Calculated properties

| compound | symmetry | case | theory | density of states within about 0.2 eV of the Fermi energy [states/eV per atom] |
|---|---|---|---|---|
| cubic La2NiGa6(111) | Fm-3m, cubic | 20.4 Å thick film | BEEF-vdW | 0.449 |
| tetragonal NaPdTl2F6(100) | I4/mmm, tetragonal | 11.9 Å thick film | r2SCAN | 0.507 |
| IrCu | - | (100)-cut slab, parent-cubic {111} orientation, thickness of about 11 Å, with replacement of the outermost copper by aluminum | HISS | 0.476 |
| orthorhombic Y6PdCu5(010) | Cmmm, orthorhombic | 14.6 Å thick film | HSE06 | 0.597 |